First-principles data

r²SCAN+rVV10 predicts that the neutral Co vacancy (site 4 of 7) in Co₁₃Ni₃ (Amm2) (32-atom host supercell) has a density of states N(E) averaged over approximately EF ± 0.4 eV of 0.799 states/eV per atom, a spin polarization P close to the Fermi level of -67.25 %, a net spin magnetisation per cell of 49.48 μB and a highest spin magnetic moment among all atomic sites of 1.960 μB.
rVV10 gives an I dopant on a Te site (site 1 of 3) in Hf₂TiTe₆ (P-3m1) (sublattice concentration 1/24) a density of states N(E) averaged over approximately EF ± 0.4 eV of 0.440 states/eV per atom.
HSE06 gives Au₁₂CuIn₃ (P4/mmm) a density of states N(E) averaged over approximately EF ± 0.4 eV of 0.267 states/eV per atom.
HSE06 predicts that Ge substituting for Al (site 1 of 2) in TiNbAl2 (I-4m2) (1 in 18) has a density of states N(E) averaged over approximately EF ± 0.4 eV of 0.492 states/eV per atom.
rev-vdW-DF2 gives a neutral Pt-on-Se antisite defect in Ti₃PtSe₆ (R-3) (30-atom host supercell) (remark: doubtful: the average over energy may be far from the value at the Fermi level itself, and can even change the other way) a density of states N(E) averaged over approximately EF ± 0.4 eV of 0.544 states/eV per atom.
vdW-DF-cx predicts that La₆PtSe₃S₂ (P-1) has a density of states N(E) averaged over approximately EF ± 0.4 eV of 0.613 states/eV per atom.
LDA gives a neutral Yb-on-Mn antisite in Yb2MnS4 (Fd-3m) (28-atom cell) (remark: 4f moments left out) a density of states N(E) averaged over approximately EF ± 0.4 eV of 0.273 states/eV per atom, a spin polarization P close to the Fermi level of -72.91 %, a net spin magnetisation per cell of 14.18 μB and a highest spin magnetic moment among all atomic sites of 3.899 μB.
PBEsol predicts that Ti₆In₂N (P4/mmm) has a density of states N(E) averaged over approximately EF ± 0.4 eV of 1.147 states/eV per atom, a GH of 58.02 GPa, a Young's modulus E in the Hill approximation of 152.7 GPa, a second-order elastic constant C11 of 205.2 GPa, a second-order elastic constant C12 of 121.6 GPa and a second-order elastic constant C13 of 109.7 GPa.